{"formula": "bare monoclinic HfO2(-111) substrate", "case": "ordered monolayer of the carboxylic acid C12H24O2 (R-COOH → RCOO* + H*, R = undecyl, H* on a surface anion)", "xc": "r2SCAN+rVV10 on rev-vdW-DF2 geometries", "remark": "not checked against measurements; a small difference, which magnifies errors", "ΔE per added molecule (2.29 → 4.58 molecules/nm², ΔE < 0 favorable) [eV]": -2.6}
{"formula": "bare (0001) face of ruthenium", "case": "inhibitor layer of chlorotrimethylsilane (bound by SiMe3Cl → SiC3H8Cl* + ½ H2), simulation cell cross-section 1.57 nm²", "xc": "r2SCAN+rVV10", "remark": "this method missed its lab check on layers' densities and losses", "differential reaction energy per molecule between coverages of 0 and 0.6 nm⁻² [eV]": -0.90}
{"formula": "clean (0001) facet of α-phase Al2O3", "case": "ordered monolayer of the phosphonic acid C6H7O3P (R-PO(OH)2 → RPO3H* + H*, R = phenyl, H* on a surface anion)", "xc": "rev-vdW-DF2", "remark": "not checked against measurements; a small difference, which magnifies errors; at one density or more, protons moved, so the layer isn't quite the equation's product; at one density or more, includes a rearrangement of the surface", "ΔE per added molecule (2.56 → 3.41 molecules/nm², ΔE < 0 favorable) [eV]": -1.9, "ΔE per added molecule (3.41 → 5.11 molecules/nm², ΔE < 0 favorable) [eV]": -3.3}
{"formula": "clean TiO2 anatase (101)", "case": "ordered monolayer of the phosphonic acid C11H25O4P (R-PO(OH)2 → RPO3H* + H*, R = 11-hydroxyundecyl, H* on a surface anion)", "xc": "r2SCAN+rVV10 on rev-vdW-DF2 geometries", "remark": "not checked against measurements; a small difference, which magnifies errors; at one density or more, protons moved, so the layer isn't quite the equation's product", "ΔE per added molecule (3.45 → 5.17 molecules/nm², ΔE < 0 favorable) [eV]": -2.6}
{"formula": "Cu(100) (clean surface)", "case": "ordered monolayer of the carboxylic acid C11H5F17O2 (R-COOH → RCOO* + ½ H2, R = 1H,1H,2H,2H-perfluorodecyl)", "xc": "BEEF-vdW on rev-vdW-DF2 geometries", "remark": "not checked against measurements; a small difference, which magnifies errors", "ΔE per added molecule (2.25 → 2.63 molecules/nm², ΔE < 0 favorable) [eV]": -2.2, "ΔE per added molecule (2.63 → 3.16 molecules/nm², ΔE < 0 favorable) [eV]": -0.6}
{"formula": "amorphous SiO2 with 4.1 OH per 100 Å² of surface", "case": "inhibitor layer of CF3COOH (bound by CF3COOH + OH* → C2O2F3* + H2O), simulation cell cross-section 1.45 nm²", "xc": "HSE06-D3(BJ)//r2SCAN+rVV10", "remark": "r2SCAN+rVV10 missed its lab check on layers' densities and losses; one patch of a glass that a learned potential made; the slab has a lower form", "differential reaction energy per molecule between coverages of 0 and 0.7 nm⁻² [eV]": -0.09, "differential reaction energy per molecule between coverages of 0.7 and 1.4 nm⁻² [eV]": 0.27, "differential reaction energy per molecule between coverages of 1.4 and 2.1 nm⁻² [eV]": 0.21, "differential reaction energy per molecule between coverages of 2.1 and 2.8 nm⁻² [eV]": 0.14, "differential reaction energy per molecule between coverages of 2.8 and 3.4 nm⁻² [eV]": 0.38, "differential reaction energy per molecule between coverages of 3.4 and 4.1 nm⁻² [eV]": 0.99}
{"formula": "amorphous Si3N4 surface with 4.3 NH2 nm⁻² and 4.3 NH nm⁻²", "case": "inhibitor layer of butylamine (bound by BuNH2 → C4H11N*), simulation cell cross-section 1.16 nm²", "xc": "ωB97M-V//r2SCAN+rVV10", "remark": "r2SCAN+rVV10 missed its lab check on layers' densities and losses; one patch of a glass that a learned potential made; sensitive to the site; the slab has a lower form", "differential reaction energy per molecule between coverages of 0 and 0.9 nm⁻² [eV]": -0.93}
{"formula": "bare (110) face of tungsten", "case": "inhibitor layer of butanal (bound by butanal → C4H7O* + ½ H2), simulation cell cross-section 1.48 nm²", "xc": "rev-vdW-DF2//r2SCAN+rVV10", "remark": "r2SCAN+rVV10 missed its lab check on layers' densities and losses", "differential reaction energy per molecule between coverages of 0 and 0.7 nm⁻² [eV]": -2.05, "differential reaction energy per molecule between coverages of 0.7 and 1.3 nm⁻² [eV]": -2.05, "differential reaction energy per molecule between coverages of 1.3 and 2 nm⁻² [eV]": -2.17, "differential reaction energy per molecule between coverages of 2 and 2.7 nm⁻² [eV]": -1.84, "differential reaction energy per molecule between coverages of 2.7 and 3.4 nm⁻² [eV]": -1.48, "differential reaction energy per molecule between coverages of 3.4 and 4 nm⁻² [eV]": -1.66}
{"formula": "bare Mo(110)", "case": "ordered monolayer of the phosphonic acid C10H6F17O3P (R-PO(OH)2 → RPO3* + H2, R = 1H,1H,2H,2H-perfluorodecyl)", "xc": "BEEF-vdW on rev-vdW-DF2 geometries", "remark": "not checked against measurements; a small difference, which magnifies errors", "ΔE per added molecule (2.38 → 2.86 molecules/nm², ΔE < 0 favorable) [eV]": -3.7, "ΔE per added molecule (2.86 → 3.58 molecules/nm², ΔE < 0 favorable) [eV]": -4.2}
{"formula": "bare monoclinic WO3(001) substrate", "case": "ordered monolayer of the sulfonic acid C12H26O3S (R-SO3H → RSO3* + H*, R = dodecyl, H* on a surface anion)", "xc": "r2SCAN+rVV10 on rev-vdW-DF2 geometries", "remark": "not checked against measurements; a small difference, which magnifies errors; at one density or more, protons moved, so the layer isn't quite the equation's product", "ΔE per added molecule (1.84 → 3.69 molecules/nm², ΔE < 0 favorable) [eV]": -2.5}
{"formula": "bare TiN(100) surface", "case": "inhibitor layer of butylphosphonic acid (bound by BuPO3H2 → PC4H10O3* + ½ H2), simulation cell cross-section 1.78 nm²", "xc": "r2SCAN+rVV10", "remark": "this method missed its lab check on layers' densities and losses; its electronic state is in doubt", "differential reaction energy per molecule between coverages of 0 and 0.6 nm⁻² [eV]": -3.25, "differential reaction energy per molecule between coverages of 0.6 and 1.1 nm⁻² [eV]": -4.05, "differential reaction energy per molecule between coverages of 1.1 and 1.7 nm⁻² [eV]": -3.71, "differential reaction energy per molecule between coverages of 1.7 and 2.2 nm⁻² [eV]": -3.77, "differential reaction energy per molecule between coverages of 2.2 and 3.4 nm⁻² [eV]": -3.36, "differential reaction energy per molecule between coverages of 3.4 and 3.9 nm⁻² [eV]": -3.22}